Calculated properties

Mo2GdRbO8 (P-3m1) | DFT (r2SCAN) | electron band mass 1.50 m₀